Calculated properties

## Fe1 Mn1 (Pm-3m)
DFT-HSE06 results
DOS near E_F (about ±0.2 eV): 0.655 states/eV per atom
DOS spin polarization near E_F: -62.31 %
maximum site-projected spin moment: 4.054 Bohr magnetons